Computed values

SrIrRh2Ga4 in R-3m, Na substituting for Sr, 1 in 4 by r2SCAN meta-GGA → electronic DOS in a window of about ±0.4 eV centered on the Fermi energy 0.348 states/eV per atom
Sc2SbTe in R-3m by HSE06 hybrid DFT → electronic DOS in a window of about ±0.4 eV centered on the Fermi energy 0.427 states/eV per atom
L12 TiPt3 in Pm-3m by MS1 → electronic DOS in a window of about ±0.4 eV centered on the Fermi energy 0.580 states/eV per atom
SrYPb6 in Fm-3m, Ga-on-Pb substitution, 1 in 24 by optB88-vdW → electronic DOS in a window of about ±0.4 eV centered on the Fermi energy 0.421 states/eV per atom
Zr3Pd4P4 in Immm, Te-on-P substitution (8-fold site), 1 in 12 by HISS → electronic DOS in a window of about ±0.4 eV centered on the Fermi energy 0.269 states/eV per atom
W (wolfram) by DFT (PBEsol) → electronic DOS in a window of about ±0.4 eV centered on the Fermi energy 0.461 states/eV per atom, Hill shear modulus 143.7 GPa, Young's modulus E in the Hill approximation 375.7 GPa, c11 533.4 GPa, c12 219.8 GPa, c44 135.6 GPa [experiment: shear modulus 160 GPa (bcc, polycrystal), Young's modulus 411 GPa (bcc), C11 523.3 GPa (single crystal, 300 K, adiabatic), C12 204 GPa (single crystal, 300 K), C44 160.8 GPa (bcc, 298 K)]
NbIr3 in Pm-3m by HSE06 hybrid DFT → electronic DOS in a window of about ±0.4 eV centered on the Fermi energy 0.250 states/eV per atom
Pt4NaNi11 in Ama2, far pair by r2SCAN meta-GGA → electronic DOS in a window of about ±0.4 eV centered on the Fermi energy 1.031 states/eV per atom, spin polarization around the Fermi energy -70.03 %, total spin moment ms of the cell 20.91 μB, largest atomic spin magnetic moment 0.989 μB, binding energy Eb of the defect pair (negative for attraction) 0.041 eV
W3VSe8 in P-6m2, Sb-on-Se substitution (site 3 of 4), 1 in 24 by rev-vdW-DF2 → electronic DOS in a window of about ±0.4 eV centered on the Fermi energy 0.345 states/eV per atom, spin polarization around the Fermi energy -9.14 %, total spin moment ms of the cell 2.4 μB, largest atomic spin magnetic moment 0.768 μB
ZrCu4Al8 in C2/m by DFT (PBEsol) → electronic DOS in a window of about ±0.4 eV centered on the Fermi energy 0.341 states/eV per atom
CaPd3Au2 in P6/mmm, Cd-on-Ca substitution, 1 in 6 by HSE06 hybrid DFT → electronic DOS in a window of about ±0.4 eV centered on the Fermi energy 0.344 states/eV per atom
Ru4IrPtNi2Al8 in Fmm2 by r2SCAN meta-GGA → electronic DOS in a window of about ±0.4 eV centered on the Fermi energy 0.254 states/eV per atom, mixing energy relative to Ru2PtNiAl4 and Ru2IrNiAl4 in the Pmm2 structure 1.609 meV atom⁻¹
Ta2Si (ditantalum silicide) in I4/mcm, Au-on-Si substitution, 1 in 8 by DFT-LDA → electronic DOS in a window of about ±0.4 eV centered on the Fermi energy 0.610 states/eV per atom
Pd2NiTe6 in P-31m by DFT-LDA → electronic DOS in a window of about ±0.4 eV centered on the Fermi energy 0.507 states/eV per atom
alpha-elemental tin in Fd-3m, substitutional Cr dopant, 1 in 32 by r2SCAN meta-GGA → electronic DOS in a window of about ±0.4 eV centered on the Fermi energy 0.185 states/eV per atom, largest atomic spin magnetic moment 3.725 μB
Ti2CoAl2 in I4mm, neutral Al vacancy (4-fold site), 25-atom cell by r2SCAN meta-GGA → electronic DOS in a window of about ±0.4 eV centered on the Fermi energy 0.797 states/eV per atom
La2Ir4NiGe3 in P-4m2, In-on-Ir substitution (site 1 of 3), 1 in 12 by HSE06 hybrid DFT → electronic DOS in a window of about ±0.4 eV centered on the Fermi energy 0.466 states/eV per atom
Sc6Ag5Cu in Immm by GAM → electronic DOS in a window of about ±0.4 eV centered on the Fermi energy 1.232 states/eV per atom
HfTi3C2N2 in P4mm by rev-vdW-DF2 → electronic DOS in a window of about ±0.4 eV centered on the Fermi energy 0.292 states/eV per atom
Ta2Nb2TiC5 in C2/m by DFT (PBEsol) → electronic DOS in a window of about ±0.4 eV centered on the Fermi energy 0.319 states/eV per atom
ScWF6 in Fm-3m, neutral H interstitial, 32-atom cell by mBEEF → electronic DOS in a window of about ±0.4 eV centered on the Fermi energy 0.959 states/eV per atom
Sc4Te3Se in Pm-3m by DFT (PBEsol) → electronic DOS in a window of about ±0.4 eV centered on the Fermi energy 0.730 states/eV per atom
TiCu2Al in Fm-3m by r2SCAN meta-GGA → electronic DOS in a window of about ±0.4 eV centered on the Fermi energy 0.402 states/eV per atom
VGe2 (vanadium digermanide) in I4/mmm, neutral B at an interstitial site, 27-atom cell by DFT-LDA → electronic DOS in a window of about ±0.4 eV centered on the Fermi energy 0.424 states/eV per atom
Zr9Mo3PdRh5 in P-31m, close pair by DFT (PBEsol) → electronic DOS in a window of about ±0.4 eV centered on the Fermi energy 0.625 states/eV per atom, binding energy Eb of the defect pair (negative for attraction) 0.000 eV
AgIn in P6/mmm by SG4 → electronic DOS in a window of about ±0.4 eV centered on the Fermi energy 0.363 states/eV per atom
HfCrSi in Pnma, vanadium-on-Hf substitution, 1 in 8 by HSE06 hybrid DFT → electronic DOS in a window of about ±0.4 eV centered on the Fermi energy 0.373 states/eV per atom
Y8GeAs4S3 in R-3m by DFT-LDA → electronic DOS in a window of about ±0.4 eV centered on the Fermi energy 0.246 states/eV per atom
MgRuAs in P4/nmm, neutral Mg vacancy, 24-atom cell by HISS → electronic DOS in a window of about ±0.4 eV centered on the Fermi energy 0.319 states/eV per atom
Mg3Ag2Ga9 in C2/m, In-on-Ag substitution, 1 in 4 by HSE06 hybrid DFT → electronic DOS in a window of about ±0.4 eV centered on the Fermi energy 0.284 states/eV per atom
A15 Nb3Si, Hf-on-Nb substitution, 1 in 24 by r2SCAN meta-GGA → electronic DOS in a window of about ±0.4 eV centered on the Fermi energy 1.019 states/eV per atom
WTiMo2Se8 in Pmm2 by rVV10 → electronic DOS in a window of about ±0.4 eV centered on the Fermi energy 0.401 states/eV per atom